Calculated properties

r2SCAN meta-GGA gives Ti7Re(CO3)16 [P-1] (remark: the magnetic order is undecided) a largest atomic moment of 1.39 μB, a magnetisation of 0.04 T and a lead of parallel spins over the best other order of 0.0 meV per magnetic atom.